monoclinic hafnium oxide, Ti interstitial (Ti(i)), charge -1, spin 1/2, about C1 symmetry, nucleus: Ti with 6 O at 2.05 to 2.64 Å and 3 Hf at 2.51 to 2.79 Å, part of the defect and with the most spin | HSE06 (remark: not checked against measurements) | quadrupole coupling constant eQV_zz/h for titanium-47 60.1 MHz | EFG asymmetry (V_xx − V_yy)/V_zz 0.66
gas-phase cleavage of the parent ion GeH3I⁺ into the fragment ion GeH3⁺ and atomic I | ωB97M-V//ωB97X-D3(BJ) (remark: not checked against measurements) | 0 K dissociation energy 1.42 eV
SiH3(NMe2) adsorbed on a free monolayer of h-BN, molecular adsorption, coverage 0.74 nm⁻² | r2SCAN+rVV10 | slab deformation energy 0.01 eV | E_def(adsorbate) 0.00 eV | interaction energy between the distorted adsorbate and distorted surface -0.45 eV | nonlocal correlation contribution to the adsorption energy (dispersion) -0.27 eV
amorphous phase of InGaZnO4 (3 K/ps quench), Zn atom (bonded to 4 O; 3.87 Å from the defect) at an O vacancy (charge 0; the missing O was bonded to 1 Ga and 2 Zn; nearest metals Ga at 1.4 Å, Zn at 1.8 Å, Zn at 1.9 Å, Ga at 2.9 Å and Ga at 3.0 Å) | LAK on r2SCAN geometries (remark: such values missed their lab check; a learned potential made the glass) | electric quadrupole interaction constant C_Q(⁶⁷Zn) 26.6 MHz